DFT results

Crystal  Space group  Functional  Remark  Energy of formation [eV/atom]
Ca₂Mg₃La  #123  DFT-PBEsol  -  -0.08
TiNbRu₂  #123  DFT-HSE06  doubtful: it includes the strain energy of another functional's geometry  -0.66